DFT results

1. Ru$_6$Cu$_3$Sb$_8$ (space group P$\bar{3}$m1): r²SCAN DOS at E$_F$ 0.47 per eV per atom
2. Ni$_3$Al$_2$Si (space group Cmmm): r²SCAN number of electrons in occupied 3d states per Ni atom 8.9, centroid of the occupied Ni 3d PDOS (E$_F$ = 0) -2.56 eV, number of electrons in occupied 3p states per Al atom 2.4, centroid of the occupied Al 3p PDOS (E$_F$ = 0) -4.94 eV, number of electrons in occupied 3p states per Si atom 3.0, centroid of the occupied Si 3p PDOS (E$_F$ = 0) -5.27 eV
3. Y$_2$Bi$_2$O$_7$ (space group Fd$\bar{3}$m): r²SCAN interband contribution to ε$_2$ at 0.5 eV 1.4, interband contribution to ε$_2$ at 0.75 eV 0.05, interband contribution to ε$_2$ at 1 eV 0.01, interband contribution to ε$_2$ at 1.25 eV 0.01, interband contribution to ε$_2$ at 1.5 eV 0.00, interband contribution to ε$_2$ at 2 eV 0.46
4. LaAgIn (space group Imm2): r²SCAN maximum ρλ over the transport axes 42.9 ×10⁻¹⁶ Ω m²
5. GaCrCl$_2$F (space group P4/mmm): r2SCAN+U E_above_hull 115 meV atom⁻¹, mass density 3.44 g cm⁻³
6. GdV$_6$Sn$_6$ (space group P6/mmm): r²SCAN shortest V–V bond length 2.79 angstrom, NN V–Sn separation 2.80 angstrom, NN Gd–Sn separation 3.10 angstrom
7. NiMnCr2O6 (space group R3): r2SCAN+U shifted to the HSE06 gap E$_{onset}$ (direct absorption, α = 1/μm) 2.99 eV, theoretical offset of the absorption onset above the band gap 0.04 eV, E$_{onset}$ (direct absorption, α = 10/μm) 3.08 eV, absorption coefficient at 589 nm from direct transitions 0.00 per μm, photovoltaic efficiency limit of a 0.5 μm film from direct optical transitions 4.6 %
8. CsMgPuSe$_3$ (space group Cmcm): r2SCAN+rVV10 magnetization M 0.00 μB/atom